First-principles data

ferroelectric lithium metaniobate, silicon on the oxygen site (SiO) | r²SCAN | distance from the Si atom to its nearest neighbour, O (charge +1) 1.68 Å | displacement of the Si atom from the lattice site (charge +1) 1.56 Å | distance from the Si atom to its nearest neighbour, O (charge 0) 1.72 Å | displacement of the Si atom from the lattice site (charge 0) 1.08 Å
IGZO (ZnInGaO4) (#160), silicon on the indium site (SiIn) | HSE06 | distance from the Si atom to its nearest neighbour, O (charge +1) 1.86 Å | displacement of the Si atom from the lattice site (charge +1) 0.01 Å
Y3Al5O12 garnet, silicon on the yttrium site (SiY) | DD-RSH-CAM | distance from the Si atom to its nearest neighbour, O (charge +1) 1.70 Å | displacement of the Si atom from the lattice site (charge +1) 0.93 Å | distance from the Si atom to its nearest neighbour, O (charge 0) 1.68 Å | displacement of the Si atom from the lattice site (charge 0) 0.92 Å | distance from the Si atom to its nearest neighbour, O (charge -1) 1.80 Å | displacement of the Si atom from the lattice site (charge -1) 0.75 Å